DFT results

According to r²SCAN+rVV10, a free-standing (101) film of 6 cation layers cut from anatase (I41/amd) TiO2 (2×1 cell, bare, doped with 1 Zr for Ti per 39 Å² cell, dopants in the outermost cation layer) (remark: not checked against measurements) has a site-averaged zirconium effective coordination number of 5.8, an average bond length d<sub>avg</sub> at the Zr site of 2.060 Å, an average Bader charge on the zirconium atoms of 2.64 e and a mean bond-vector change far from the dopant atoms of 0.01 Å.